Simulation summary

Li2PdZnO4 [No. 10] | DFT (LDA) (remark: doubtful) | hole mass (harmonic mean over directions): 1.228 m_e
SnZrBr6 [No. 148] | DFT (r2SCAN) | hole mass (harmonic mean over directions): 1.289 m_e
Cd2SiGeP4 [I-4] | DFT-PBEsol | hole mass (harmonic mean over directions): 0.232 m_e | shear modulus (Hill average): 38.81 GPa | Young's modulus (Hill average): 100.0 GPa | highest zone-centre vibration of the computed cell: 460.2 cm⁻¹ | energy of mixing from CdSiP2 and CdGeP2 in the I-42d structure: -0.047 meV/atom | Poisson's ratio (Hill average): 0.288
MgCd2Cl6 [C2/m], sheet, 1 layer | r²SCAN+D3(BJ) | hole mass (harmonic mean over directions): 1.125 m_e
Cs2SbOF5 [I4mm] | DFT-PBEsol (remark: doubtful) | hole mass (harmonic mean over directions): 3.221 m_e
BeZnS2 [No. 31] | HLE17 (remark: doubtful) | hole mass (harmonic mean over directions): 0.904 m_e
NaAcPb2S4 [I-4m2] | DFT-PBEsol | hole mass (harmonic mean over directions): 0.321 m_e
K2NiF4-type dicalcium germanate | DFT (r2SCAN) (remark: doubtful) | hole mass (harmonic mean over directions): 1.284 m_e
TiSn4S8Se2 [No. 12] | r²SCAN+D3(BJ) | hole mass (harmonic mean over directions): 0.443 m_e
HfGeO4 [I41/amd] | DFT-PBEsol | hole mass (harmonic mean over directions): 2.378 m_e | shear modulus (Hill average): 89.65 GPa | Young's modulus (Hill average): 235.8 GPa | elastic constant C11: 374.7 GPa | elastic constant C12: 80.58 GPa
Sr2CaIn2As4 [No. 12] | DFT (r2SCAN) | hole mass (harmonic mean over directions): 0.541 m_e
SnZnSe2 [No. 186] | DFT (r2SCAN) | hole mass (harmonic mean over directions): 0.406 m_e
uranium difluoride dioxide [No. 166], 2D sheet, 1-layer | rVV10+SOC | hole mass (harmonic mean over directions): 3.777 m_e
Ag3Bi3ZrS8 [No. 166] | hybrid DFT (HSE06) | hole mass (harmonic mean over directions): 0.254 m_e
calcium fluoride hydride [No. 26] | DFT (r2SCAN) (remark: doubtful) | hole mass (harmonic mean over directions): 4.102 m_e
SrPtPoO6 [P312] | DFT (r2SCAN) (remark: doubtful) | hole mass (harmonic mean over directions): 1.796 m_e
Ra2TeH2 [I4/mmm] | TPSS (remark: doubtful) | hole mass (harmonic mean over directions): 1.601 m_e
FePSe [No. 14] | DFT (r2SCAN) (remark: doubtful: the gap is so narrow that the bands may be inverted) | hole mass (harmonic mean over directions): 1.074 m_e
CdI2-type silicon(IV) sulfide | r²SCAN+D3(BJ) (remark: doubtful: two programs disagree under rVV10) | hole mass (harmonic mean over directions): 0.505 m_e
Pb2GeSe4 [No. 40] | DFT-PBEsol | hole mass (harmonic mean over directions): 0.510 m_e
Rb8SeSTe2 [No. 10] | HLE17 (remark: doubtful) | hole mass (harmonic mean over directions): 3.864 m_e
CsLu2Br7 [No. 65] | hybrid DFT (HSE06) (remark: doubtful) | hole mass (harmonic mean over directions): 1.731 m_e
Cd2Si2P3As [No. 5] | GLLB-SC | hole mass (harmonic mean over directions): 0.282 m_e
In5ScN6 [No. 25] | DFT (r2SCAN) | hole mass (harmonic mean over directions): 0.262 m_e